Computed values

With LDA, we obtain for TiN on 1.8 nm HfO2 and 0.7 nm SiO2 a threshold voltage of -0.399 V, a log10 of the gate leakage of -0.956 A/cm², a channel charge of 18.1 10¹²/cm², an effective work function of 3.81 eV and a work of separation of 3.40 J/m².